Simulation summary

## Hg<sub>2</sub>GeSe<sub>4</sub> in I-42m
HSEsol results
formation energy: -0.3 eV/atom

## BaCaBe4N4 in Cccm
r²SCAN+rVV10 results
formation energy: -1.2 eV/atom